r2SCAN0 run on La3Re5O22 (R-3) (remark: without LO-TO splitting) finished: highest optical phonon frequency at Γ = 1149 cm⁻¹
r2SCAN+U run on Cu2Ti2GeO8 (C2/m) (remark: without LO-TO splitting) finished: highest optical phonon frequency at Γ = 717 cm⁻¹
r2SCANh run on BiTaOF6 (Aem2) (remark: without LO-TO splitting) finished: highest optical phonon frequency at Γ = 986 cm⁻¹
PBE0 run on Ca2Hf3O8 (C2/m) (remark: without LO-TO splitting) finished: highest optical phonon frequency at Γ = 665 cm⁻¹
r²SCAN run on NaCaPbInSe4 (C2/c) (remark: without LO-TO splitting) finished: highest optical phonon frequency at Γ = 224 cm⁻¹
r2SCANh run on Ag2HgThTi4O12 (Immm) (remark: without LO-TO splitting) finished: highest optical phonon frequency at Γ = 792 cm⁻¹
r²SCAN run on Hf2TiO6 (C2/c) (remark: without LO-TO splitting) finished: highest optical phonon frequency at Γ = 829 cm⁻¹
r2SCANh run on BaTiOF4 (C2) (remark: without LO-TO splitting) finished: highest optical phonon frequency at Γ = 761 cm⁻¹